La6Au8Zn3 [Pm, #6], spin-paired calculation by r²SCAN → ΔHf -0.74 eV atom⁻¹